PBEsol run on La6GdSe8 (space group Fm-3m), -3.6% biaxial strain in the (001) plane, other dimensions held finished: density of states within about 0.4 eV of the Fermi level = 0.746 states/eV per atom, spin polarisation near the Fermi level = -37.68 %, largest spin moment on one atom = 6.898 μB, energy relative to the unstrained cell = 46.97 meV/atom, mean in-plane stress, positive in tension = -8.107 GPa
r2SCAN run on Hf2TiVO8 (space group Pmm2), at 1.5 GPa finished: density of states within about 0.4 eV of the Fermi level = 0.132 states/eV per atom, spin polarisation near the Fermi level = 98.91 %, largest spin moment on one atom = 1.027 μB
PBEsol run on Co6Sn5Al (space group Cmmm), spins alternating (001) planes finished: density of states within about 0.4 eV of the Fermi level = 0.784 states/eV per atom, largest spin moment on one atom = 0.537 μB, energy relative to the ferromagnetic start = 19.04 meV per Co atom
r²SCAN-L run on Au3AgIn3Sb2 (space group C222) finished: density of states within about 0.4 eV of the Fermi level = 0.350 states/eV per atom
v2-sregTM run on Co2Ni3Pt3Al4 (space group Pm) finished: density of states within about 0.4 eV of the Fermi level = 0.659 states/eV per atom, spin polarisation near the Fermi level = -27.53 %, largest spin moment on one atom = 1.603 μB
vdW-DF2 run on 4Hc-TaSe2 finished: density of states within about 0.4 eV of the Fermi level = 0.721 states/eV per atom
r²SCAN+rVV10 run on ordered SnS1.25Te0.75 (space group P3m1) finished: density of states within about 0.4 eV of the Fermi level = 0.244 states/eV per atom
TASK run on TiTa2NiAl8 (space group Pmm2) finished: density of states within about 0.4 eV of the Fermi level = 0.404 states/eV per atom
r²SCAN+rVV10 run on AgMnTiS4 (space group Imma), +3% biaxial strain in the (001) plane finished: density of states within about 0.4 eV of the Fermi level = 0.318 states/eV per atom, largest spin moment on one atom = 3.812 μB
HSE06+D3(BJ) run on ordered Zr0.25Ti0.75Te2 (space group R-3m) (remark: doubtful) finished: density of states within about 0.4 eV of the Fermi level = 0.274 states/eV per atom
r2SCAN run on Ni2Fe2Co2Pd (space group Cm), R3m order with 0% unlike pairs finished: density of states within about 0.4 eV of the Fermi level = 0.880 states/eV per atom, spin polarisation near the Fermi level = -68.29 %, largest spin moment on one atom = 2.922 μB
r2SCAN run on RuCu3Al8 (space group C222), +2.4% biaxial strain in the (010) plane finished: density of states within about 0.4 eV of the Fermi level = 0.382 states/eV per atom, mean in-plane stress, positive in tension = 3.160 GPa